Calculations on ordered Ta$_{0.25}$Nb$_{0.75}$N (No. 5) with vdW-DF-cx yield a density of states within about 0.4 eV of the Fermi energy of 0.105 states/eV per atom.